Interstitial F in HfZrO4 (space group P21) (an ordered alloy) was studied in DD-RSH-CAM (remark: a lower state may be missing; the guest may have taken a host atom's site; the carriers may be the host's own; a charge may not be stable; this method missed its lab check), where its highest thermodynamically stable charge state equals 3 e.
N on the S site (N_S) in 3R-MoS2 (at the 3a Wyckoff position with 3 Mo nearest neighbours, average distance 2.40 Å) was studied in hybrid DFT (HSE06) (remark: not checked against measurements), where its highest thermodynamically stable charge state equals 0.00 e and its lowest stable net charge equals -1 e.
Within r2SCAN+rVV10 with HSE06 band edges, Ge on S's site in 2H-WS2 (space group P63/mmc) is found to have a highest thermodynamically stable charge state of 0.00 e and a lowest stable net charge of -2 e.
Sb on the Si site (Sb_Si) in Si2ON2 (space group Cmc2_1) was studied in hybrid DFT (HSE06) (remark: a further charge may be stable; this method missed its lab check), where its highest thermodynamically stable charge state equals 1 e.